Compound & Space group & System & Functional & Remark & Result \\
\hline
HfCl$_4$ on AlN(10$\bar{1}$0) with full OH coverage of the top Al atoms and full H coverage of the top N atoms (one per atom) & - & coverage 1.08 per nm², intact & r²SCAN+rVV10 & not checked against measurements; the surface is metastable, as it has a lower form & electronic adsorption energy ΔE$_{ads}$, exothermic negative -2.44 eV \\
gas-phase reaction ZnCl(NEtMe) → Zn(NEtMe) + Cl & - & - & ωB97M-V//PBE0-D3(BJ) & - & DH_298 (bond dissociation enthalpy) 453.3 kJ mol⁻¹; reaction Gibbs energy, Δ$_r$G, at T = 298 K and p = 1 bar 413 kJ mol⁻¹; reaction Gibbs energy, Δ$_r$G, at T = 500 K and p = 1 bar 384 kJ mol⁻¹; reaction Gibbs energy, Δ$_r$G, at T = 700 K and p = 1 bar 355 kJ mol⁻¹ \\
cubic Y2O3 & Ia-3 & interstitial Ta & G0W0 from r²SCAN + r²SCAN relaxation energies & a lower state may be missing; spin-orbit coupling matters here, and is left out; less sure for a partly filled d or f shell; an unsure finite-size correction; the host's gap may be too narrow; not converged with the cell's size; not checked against measurements & E(+4/+5) - E$_{VBM}$ 3.04 eV \\
electron attachment to an isolated GaF$_2$(NH$_2$) molecule with dissociation into neutral GaF$_2$ and the NH$_2$⁻ anion & - & - & r²SCAN-D4//ωB97X-D3(BJ) & not checked against measurements & thermochemical threshold E$_{th}$(0 K) 2.94 eV \\
rutile GeO$_2$ & P4$_2$/mnm & N$_{O}$ center, charge +2, spin 1/2, about C1 symmetry, nucleus: Ge with 6 O at 1.81 to 1.98 Å, 2.72 Å from the atom with the most spin & r²SCAN on HSE06 geometries & this charge is never the stable one & C$_Q$(⁷³Ge) 13.0 MHz; spin density integrated over the atom's Voronoi cell 0.011 electrons \\
zinc-blende GeSi & F$\bar{4}$3m & Na$_{i}$ center, ordered model, charge +1, no free-carrier scattering & HSE06 (partly with r²SCAN force constants) + T-matrix and Boltzmann transport & the same calculation in r2SCAN missed its lab check on dopants that give free carriers; the real, disordered material conducts heat much less well & defect density required to reduce the lattice thermal conductivity by 10% at room temperature 1.6e+19 cm^-3; defect density required to reduce the lattice thermal conductivity by 50% at room temperature 2.8e+20 cm^-3 \\
SiF$_4$ adsorbed at the Si-terminated (011) face of MnP-structured RhSi, with axes b < a < c & - & - & detailed balance with unit sticking on r²SCAN+rVV10//rev-vdW-DF2 & the same calculation in rev-vdW-DF2 missed its lab check on binding energies & base-10 logarithm of the desorption rate constant in s⁻¹ at 200 °C 12.1; base-10 logarithm of the desorption rate constant in s⁻¹ at 300 °C 12.4; base-10 logarithm of the desorption rate constant in s⁻¹ at 400 °C 12.7 \\
SiC (polytype 4H, P63mc) with 3.8×10²⁰ cm⁻³ of B impurities at 0.781% occupancy of the C sublattice & - & periodic array of neutral dopants, site beside 4 Si (quasi-cubic), at the undoped r2SCAN lattice, site symmetry 3m, no spin-orbit coupling & DFT (r2SCAN) & not checked against measurements; another form is close in energy, and other methods may prefer it; its carriers are neither clearly free nor bound; the valence band edge is ill-defined & calculated mean height above the valence band edge of the minority-spin impurity band in the forbidden gap 0.16 eV; calculated bottom of the dopant-induced minority-spin band in the bandgap, referenced to the top of the valence band -0.01 eV; calculated top of the spin-down (minority) in-gap impurity band, referenced to the valence band top 0.25 eV; fractional occupancy of the in-gap impurity band in the minority-spin channel 36 %; B-projected weight of the in-gap impurity band (minority spin) 16 %; weight on the first coordination shell of B of the minority-spin impurity band (IB) within the bandgap 15 % \\
gaseous SiOCl2 & - & name: dichlorooxosilicon & ωB97X-D3(BJ) & - & E$_{ZPE}$ 0.202 eV \\
amorphous Ga-Zn-O with Ga:Zn = 1:1 & - & Zn atom (bonded to 4 O; 2.47 Å from the defect) at interstitial H (charge +1; as a hydroxyl; nearest metals Zn at 2.4 Å, Zn at 2.4 Å, Zn at 2.5 Å, Ga at 2.6 Å and Ga at 2.7 Å) & DFT (r2SCAN) & not checked against measurements; a learned potential made the glass; includes a lasting rearrangement of the glass; without the cell's charged background, about 0.2 eV higher per unit of positive charge; with the core hole its sign may differ & Zn 1s XPS binding energy shift (initial-state approximation) referenced to the mean of all Zn sites in the defect-free film -0.40 eV; initial-state Zn 1s core-level binding energy shift relative to the same atom in the defect-free structure 0.14 eV \\
a-SiO$_2$ with OH coverage of 4.1 nm⁻² & - & surface O atom (bonded to Si, and to N of the adsorbate; 0.4 Å below the adsorbate-free surface's top heavy atom) beside reacted NH (turned into NH2 (with H from the slab, on O)), coverage 0.69 per nm² & PBEsol ΔSCF on r²SCAN+rVV10 geometries & its lab check passed, but had no case like this; one small patch, and a learned potential made the glass; the surface is metastable, as it has a lower form; other products may be lower & BE(O 1s) relative to E$_{vac}$ of the surface prior to adsorption (single-line experimental calibration) 539.04 eV; binding energy offset of the oxygen 1s photoemission peak from the substrate's own peak 0.88 eV \\
amorphous In-Ga-Zn oxide (In:Ga:Zn = 1:3:2) & - & O atom (bonded to 1 In, 2 Ga and 1 Zn; to 2 Ga and 1 Zn without the defect; 3.64 Å from the defect) at an O vacancy (charge +2; the missing O was bonded to 1 In and 2 Ga; nearest metals Ga at 2.3 Å, In at 2.3 Å, Ga at 2.8 Å, Ga at 3.2 Å and Ga at 3.2 Å) & DFT (r2SCAN) & such values missed their lab check; a learned potential made the glass & ¹⁷O quadrupolar coupling constant C_Q 3.78 MHz; electric field gradient asymmetry parameter 0.36 \\
As dangling bond with mixed Al/Ga/In back bonds (one of each) near the As-terminated In$_{0.5}$Ga$_{0.5}$As(001)/Al$_2$O$_3$ interface & - & 1.0 Å into the In0.5Ga0.5As from interface 2, the lower As-terminated (001) face of In0.5Ga0.5As against Al2O3, total charge 0, reaction: As• + NH3 → As-NH2 + H & RPBE + transition-state theory with a kT/h prefactor & one path at one site in one model; the bonds that change differ from those named; the released atom ends up bonded, not free; not checked against measurements & log10 k$_f$ (k$_f$ in s⁻¹, ZPE-corrected) at 125 °C 3.3; log10 k$_f$ (k$_f$ in s⁻¹, ZPE-corrected) at 400 °C 7.5; log10 of the ZPE-corrected reverse rate constant in s⁻¹ at 125 °C -1.5; log10 of the ZPE-corrected reverse rate constant in s⁻¹ at 400 °C 4.6 \\
COOH* decomposition to CO* + OH* on an Al-terminated γ-TiAl(110) slab & - & - & optB88-vdW//rev-vdW-DF2 & not checked against measurements & energy change of the surface reaction, each species adsorbed on its own -1.43 eV \\
gas-phase electron-impact dissociative ionization Co(SiCl$_3$)(CO)$_3$ + e⁻ → SiCl$_3$⁺ + Co(CO)$_3$ + 2e⁻ & - & - & B2GP-PLYP-D3(BJ)//ωB97X-D3(BJ) & not checked against measurements; the double hybrid and the other functionals disagree; spin-contaminated & thermochemical threshold E$_{th}$(0 K) 11.77 eV \\
non-crystalline In–Ga–Zn oxide with [In]:[Ga]:[Zn] = 1:1:2 & - & O atom (bonded to 1 In, 1 Ga and 1 Zn; 3.39 Å from the defect) at interstitial H (charge +1; as a hydroxyl; nearest metals In at 2.5 Å, In at 2.6 Å, Zn at 2.7 Å, In at 2.8 Å and Zn at 2.8 Å) & DFT (r2SCAN) & such values missed their lab check; a learned potential made the glass & ¹⁷O quadrupolar coupling constant C_Q 4.07 MHz; electric field gradient asymmetry parameter 0.63 \\